Formula, Symmetry, Method, Remark, Hole eff. mass (directional harmonic avg.) [m₀]
TiSiN2O, Cc, rSCAN, doubtful, 2.423
AlInB2N4, Cm, GGA-PBEsol, -, 0.951